First-principles data

ZnSrO2 (100) (Pnma, No. 62), 11.6 Å film
functional: BEEF-vdW
VBM depth below vacuum: 5.26 eV

AuLaAs (P63/mmc, No. 194), Sn_As, 1 in 8
functional: r²SCAN
substitutional energy: 0.65 eV

SnZn2As3 (Cc, No. 9)
functional: PBEsol
formation energy per atom: -0.08 eV per atom

Cu5Ni2Co (11-20) (R3m, No. 160), 3.7 Å film
functional: PBEsol
remark: doubtful
DOS within ~0.2 eV of E_F: 0.784 states/eV per atom

Al3Pt (Cmcm, No. 63)
functional: r²SCAN
DOS within ~0.4 eV of E_F: 0.254 states/eV per atom

Nb2Co2In (P4/mbm), (101) surface, 4.2 Å film
functional: MACE-MPA-0 (machine-learned potential)
surface energy: 2.02 J/m2

CaAuAl (Pnma), neutral Ca-on-Au antisite, 24-atom cell, from the pure elements
functional: r2SCAN+SOC
remark: doubtful: it includes the strain energy of another functional's geometry
formation energy E_f: 3.71 eV

Al4TaHf (F-43m, No. 216), V_Al (q = 0), 24-atom cell, from the pure elements
functional: r²SCAN
formation energy E_f: 0.56 eV

Ba4SiGe (R-3m), (10-10) surface, 9.6 Å film
functional: r²SCAN
surface energy: 0.42 J/m2

SnSe (I4/m, No. 87), Al_Sn, 1 in 12
functional: HSE06
calculated largest E_g near the Fermi energy: 1.330 eV
calculated highest occupied to lowest unoccupied eigenvalue gap: 0.000 eV
observed: undoped SnSe (phase not stated): band gap 0.9 eV (indirect, bulk)

Pd2RhNi7 (C2, No. 5)
functional: r²SCAN
mean atomic volume: 11.9 A^3/atom

CdInSbS (R3m)
functional: HSEsol
calculated energy gap: 0.15 eV

ZrNbGa (P4/nmm), (100) surface, 5.7 Å film
functional: r²SCAN
calculated energy gap: 0.00 eV

GaIrSc (Pnma, No. 62)
functional: PBEsol
mean atomic volume: 16.6 A^3/atom

Zr5Ge3 (Fmmm, No. 69), H_i (q = 0), 32-atom cell
functional: optPBE-vdW
DOS within ~0.4 eV of E_F: 0.882 states/eV per atom

Ge3O4, (010) thin film, about 12 Å thick, with Se for the outermost O
functional: optPBE-vdW
remark: doubtful
electron work function: 4.92 eV

W2S3Te (P2/m, No. 10)
functional: r2SCAN+D3(BJ)
length of lattice vector a: 5.600 angstrom
unit-cell parameter b: 3.256 angstrom
length of lattice vector c: 13.03 angstrom

CaBi2S4 (R-3m), sheet, 2 layers
functional: vdW-DF2
cleaving energy: 0.25 J/m2

ZnPb3STeSe2 (Amm2, No. 38)
functional: PET-OMAD-S (machine-learned potential)
elastic-constant Debye temperature T_D: 145.7 K

WCaO4 (P2/c, No. 13)
functional: PET-OMat-S+D3(BJ) (machine-learned potential)
compression modulus: 97 GPa
observed: WCaO4 (scheelite, I41/a): bulk modulus 76.5 GPa (single crystal, 298 K, adiabatic)

Rb2RuCl4Br2 (I4/mmm), (100) surface, 3.6 Å film
functional: r²SCAN
⟨d_NN⟩: 2.595 angstrom
slab thickness between the outermost nuclei: 3.316 angstrom
shortest interatomic contact: 2.343 angstrom

Sc2N (P63mc, No. 186)
functional: r²SCAN
mean atomic volume: 16.1 A^3/atom

Ti6NO (R-3, No. 148), V_Ti (q = 0), 32-atom cell
functional: PBEsol
DOS within ~0.4 eV of E_F: 0.826 states/eV per atom

LiK2BO3 (C2, No. 5), H_i (q = 0), 28-atom cell
functional: HSE06
calculated largest E_g near the Fermi energy: 3.580 eV
calculated highest occupied to lowest unoccupied eigenvalue gap: 1.089 eV
net spin magnetisation per cell: 1 Bohr magnetons
maximum local spin moment: 0.107 Bohr magnetons